## HfFe2Al [Immm]
OFR2 results
near-Fermi-level density of states (DOS, window half-width ≈ 0.4 eV): 0.991 states/eV per atom
spin polarization near the Fermi level: -57.40 %
highest spin moment of any atom: 0.523 μ_B

## Sr<sub>2</sub>TiCrO<sub>6</sub> [Fm-3m], v<sub>O</sub>[0] defect, supercell size: 40 atoms
r2SCAN meta-GGA results
near-Fermi-level density of states (DOS, window half-width ≈ 0.4 eV): 0.223 states/eV per atom
spin polarization near the Fermi level: 100 %
net spin magnetization integrated over the cell: 10 μ_B
highest spin moment of any atom: 2.379 μ_B

## BaMg6Ag4 [P-6m2]
LDA (VWN) results
near-Fermi-level density of states (DOS, window half-width ≈ 0.4 eV): 0.542 states/eV per atom

## Pd3InSn2 [Cmcm]
r2SCAN meta-GGA results
near-Fermi-level density of states (DOS, window half-width ≈ 0.4 eV): 0.435 states/eV per atom

## VCu<sub>4</sub>Ru<sub>4</sub> [I4/mmm]
HSE03 results
near-Fermi-level density of states (DOS, window half-width ≈ 0.4 eV): 0.679 states/eV per atom

## Mn2Ni4Au2N [I4/mmm]
r2SCAN meta-GGA results
remark: not the ground state
near-Fermi-level density of states (DOS, window half-width ≈ 0.4 eV): 0.542 states/eV per atom
spin polarization near the Fermi level: -16.96 %
highest spin moment of any atom: 3.627 μ_B

## face-centered cubic cobalt, Sb<sub>Co</sub> defect, 1 of 27 replaced
DFT-LDA results
near-Fermi-level density of states (DOS, window half-width ≈ 0.4 eV): 1.276 states/eV per atom
spin polarization near the Fermi level: -52.77 %
net spin magnetization integrated over the cell: 39.37 μ_B
highest spin moment of any atom: 1.627 μ_B

## Au<sub>5</sub>AgSi [P4/mmm]
TM results
near-Fermi-level density of states (DOS, window half-width ≈ 0.4 eV): 0.305 states/eV per atom

## Sc<sub>6</sub>P<sub>3</sub>Sb<sub>2</sub>Bi [C2/m]
DFT (PBEsol) results
near-Fermi-level density of states (DOS, window half-width ≈ 0.4 eV): 0.356 states/eV per atom

## HfTaW2Si2 [Fmm2], Ti substituting for W, 12.5% Ti
DFT (PBEsol) results
near-Fermi-level density of states (DOS, window half-width ≈ 0.4 eV): 0.660 states/eV per atom

## Rh<sub>4</sub>Zn<sub>3</sub>Sb [I4/mmm], Si<sub>Sb</sub> defect, 1 of 4 replaced
DFT (PBEsol) results
near-Fermi-level density of states (DOS, window half-width ≈ 0.4 eV): 0.266 states/eV per atom

## LaPt<sub>2</sub>Zn<sub>2</sub> [P4/mmm]
DFT (PBEsol) results
near-Fermi-level density of states (DOS, window half-width ≈ 0.4 eV): 0.476 states/eV per atom